Calculations on the (11-20) surface of MgCdTe2 (space group P3m1) (7.0 Å film) with HSE06@PBE yield a computed smallest valence-to-conduction band gap at the same k-point of 2.799 eV.
With r2SCAN meta-GGA, we obtain for the (11-20) surface plane of Al3GaN3P (space group P3m1) (film 8.3 angstroms in thickness) (remark: doubtful: it includes the strain energy of another functional's geometry) a surface formation energy of 1.0 J/m^2.
Calculations on C_N in layered hexagonal AlN (substituted fraction x = 1/24) with DFT (PBEsol) yield a ΔE_sub of 4.6 eV.
With DFT (PBE), we obtain for KYF4 (space group R-3m) a Voigt–Reuss–Hill shear modulus of 26.41 GPa, an isotropic Young's modulus in the Voigt–Reuss–Hill (VRH) scheme of 67.13 GPa, a c11 of 97.25 GPa, a c12 of 44.56 GPa and a c13 of 25.10 GPa.
Calculations on the (001) surface plane of ordered Hf0.2Ti0.8N (space group Immm) (film 22.9 angstroms in thickness) with DFT (PBEsol) (remark: doubtful: it includes the strain energy of another functional's geometry) yield a surface formation energy of 2.9 J/m^2.
With PBE+D3(BJ), we obtain for a freestanding sheet of Ga2S4Zn (space group R-3m) (2-layer) an electron effective mass of 0.19 m_0.
Calculations on neutral V_Fe in BFeNb (space group P31m) (simulation box of 27 atoms) with DFT (PBEsol) yield a mean outward relaxation of the nearest neighbours around the defect of -0.006 Å and a maximum host-atom displacement of 0.105 Å.
With WC, we obtain for neutral V_Ti in OTi2Zr (space group Cmmm) (simulation box of 32 atoms) a near-Fermi-level density of states (DOS, window half-width ≈ 0.4 eV) of 0.777 states/eV per atom.
Calculations on IrSi2 (space group Fm-3m) with PET-OMat-S (machine-learned potential) yield a ΔE_f of -0.5 eV/atom.
Calculations on Pd_Ni in Ni (space group Fm-3m) (substituted fraction x = 1/27) with DFT (PBE) yield a ΔE_sub of 0.2 eV.
Calculations on a neutral O interstitial in Ag2O (space group P42/nnm) (under +1.5% of biaxial strain in the (001) plane, 24-atom cell, Ag-rich) with r2SCAN+D4 (remark: doubtful: it includes the strain energy of another functional's geometry) yield a defect formation energy of 1.3 eV.
Calculations on Al2GaSb3 (space group P3m1) with HSE06@PBE yield a computed energy gap of 1.0 eV.
With DFT-LDA, we obtain for Pb3S3Se2Sn2 (space group C2/m) an atomic volume of 25 Å^3/atom.
With HSE06+D3(BJ), we obtain for AlAsInP (space group P3m1) a computed maximum bandgap in the neighbourhood of the Fermi energy of 1.511 eV and a computed HOMO-LUMO energy gap ΔE_HL of 1.511 eV.
Calculations on neutral v_V in C2TaV (space group P4/mmm) (32-atom host supercell, chemical potentials taken from the elemental phases) with PET-OMat-S (machine-learned potential) yield a defect formation energy of 3.4 eV.
With vdW-DF-cx, we obtain for Sc_Zr in C3Ta2Zr (space group P-3m1) (substituted fraction x = 1/4) a near-Fermi-level density of states (DOS, window half-width ≈ 0.4 eV) of 0.279 states/eV per atom.
Calculations on BiSb3Se3Te3 (space group Cm) with PET-MAD-S 1.6+D3(BJ) (machine-learned potential) yield a Voigt–Reuss–Hill shear modulus of 18.17 GPa, an isotropic Young's modulus in the Voigt–Reuss–Hill (VRH) scheme of 45.86 GPa, a highest zone-center phonon frequency of the computed cell of 190.1 cm^-1, a ΔE_mix vs. C2/m Sb4Se3Te3 and C2/m Bi4Se3Te3 of -1.776 meV/atom and a Hill-averaged Poisson ratio of 0.262.
Calculations on neutral V_Si (site 1 of 2) in ordered Pd2Ge0.5Si0.5 (space group P-6) (36-atom host supercell, chemical potentials taken from the elemental phases) with PET-OMAD-S (machine-learned potential) yield a defect formation energy of 2.8 eV.
With r2SCAN+D3(BJ), we obtain for neutral V_Se in beta-AuSe (simulation box of 36 atoms) a near-Fermi-level density of states (DOS, window half-width ≈ 0.4 eV) of 0.201 states/eV per atom.
With r2SCAN meta-GGA, we obtain for the (11-20) surface plane of wurtzite BN (film 5.1 angstroms in thickness) a computed energy gap of 4.6 eV. In the lab, bulk BN (hexagonal, P63/mmc) shows a band gap of 5.9 eV.
Calculations on the (100) surface plane of TlSe-type InS2Tl (space group I4/mcm) (film 15.5 angstroms in thickness) with HSE06@PBE yield an E_vac − E_VBM of 6.3 eV.
Calculations on cubic spinel CdIn2O4 with PBE0@PBE yield a computed maximum bandgap in the neighbourhood of the Fermi energy of 2.984 eV and a computed HOMO-LUMO energy gap ΔE_HL of 2.984 eV.
With r2SCAN+D3(BJ), we obtain for Zn_Ag in AgLi2P (space group P63/mmc) (substituted fraction x = 1/6) a near-Fermi-level density of states (DOS, window half-width ≈ 0.4 eV) of 0.090 states/eV per atom.
With DFT (PBE), we obtain for Si_P in BrHgPSr (space group Pmm2) (substituted fraction x = 1/8) a lattice parameter a of 4.609 Å, a unit cell dimension b of 6.085 Å, a unit cell dimension c of 4.479 Å, an average distance from the impurity site to the 2 nearest atoms of 2.376 Å and a relative change in mean atomic volume of -1.669 %.